According to PBEsol, Li3Cl2F (I4/mmm) has a minimum optical phonon frequency ω_min at the Γ point (imaginary modes negative) of -223.5 cm^-1, an ε∞ (isotropic average) of 2.735 and a polarization-averaged long-wavelength refractive index of 1.654. At the MACE-MPA-0 (machine-learned potential) level, Nd2HgSiO6 (P4/mmm) shows a minimum optical phonon frequency ω_min at the Γ point (imaginary modes negative) of -366.6 cm^-1. At the PET-OMat-S (machine-learned potential) level, Ti3V5C4 (P3m1) shows a minimum optical phonon frequency ω_min at the Γ point (imaginary modes negative) of 21.27 cm^-1. At the PBE level, TlBiS2 (R-3m) (+1.5% biaxial strain in the (0001) plane) shows a minimum optical phonon frequency ω_min at the Γ point (imaginary modes negative) of 38.11 cm^-1. According to PBE, MgZnO2 (P3m1) (+3.6% uniaxial strain along [0001]) has a minimum optical phonon frequency ω_min at the Γ point (imaginary modes negative) of 125.8 cm^-1 and an ε∞ (isotropic average) of 3.790. At the PBE level, MgSnSi2O7 (C2) shows a minimum optical phonon frequency ω_min at the Γ point (imaginary modes negative) of 106.6 cm^-1 and an ε∞ (isotropic average) of 3.212. According to GFN1-xTB (tight binding), Ga2AlPAs2 (P3m1) has a minimum optical phonon frequency ω_min at the Γ point (imaginary modes negative) of 47.20 cm^-1. At the PET-OMAD-S (machine-learned potential) level, ordered Zr0.25Ti0.75Si (Pmmm) shows a minimum optical phonon frequency ω_min at the Γ point (imaginary modes negative) of -40.07 cm^-1. At the SevenNet-0 (machine-learned potential) level, rutile FeF2 (P42/mnm) (-0.5% uniaxial strain along [001]) shows a minimum optical phonon frequency ω_min at the Γ point (imaginary modes negative) of 78.24 cm^-1. According to EAM (force field), AuPd2 (P-3m1) has a minimum optical phonon frequency ω_min at the Γ point (imaginary modes negative) of 58.81 cm^-1. At the LDA level, wurtzite AlSb (+0.75% biaxial strain in the (0001) plane) shows a minimum optical phonon frequency ω_min at the Γ point (imaginary modes negative) of 44.81 cm^-1. According to MACE-MPA-0 (machine-learned potential), K3LiO2 (Pn-3m) has a minimum optical phonon frequency ω_min at the Γ point (imaginary modes negative) of -231.0 cm^-1.